First-principles data

Q: What does PET-OMAD, anharmonic (SCPH), on a structure that the potential relaxed and DFT didn't give for Ti₃N₂ (R3̄c) (temperature: 600)?
A: The lowest static frequency in the superlattice at 600 K by SCPH in a learned potential is 101 cm⁻¹, the static frequency of the softest mode that doubles the cell at 600 K by SCPH in a learned potential is 156 cm⁻¹, the static frequency of the lowest optical mode at Γ at 600 K by SCPH in a learned potential is 210 cm⁻¹, the anharmonicity σ, with zero-point motion, at 600 K by SCPH in a learned potential is 0.21, the volume at 600 K by SCPH in a learned potential is 11.04 Å³ per atom and the vibrational free energy at 600 K by SCPH in a learned potential is -22.5 meV per atom.

Q: What does PET-MAD, anharmonic (SCPH), on a structure that the potential relaxed and DFT didn't give for Sr₃ZnON₂ (P4/mmm) (temperature: 600)?
A: The lowest static frequency in the superlattice at 600 K by SCPH in a learned potential is 31 cm⁻¹, the static frequency of the softest mode that doubles the cell at 600 K by SCPH in a learned potential is 31 cm⁻¹, the static frequency of the lowest optical mode at Γ at 600 K by SCPH in a learned potential is 82 cm⁻¹, the anharmonicity σ, with zero-point motion, at 600 K by SCPH in a learned potential is 0.302, the volume at 600 K by SCPH in a learned potential is 18.83 Å³ per atom and the vibrational free energy at 600 K by SCPH in a learned potential is -112.4 meV per atom.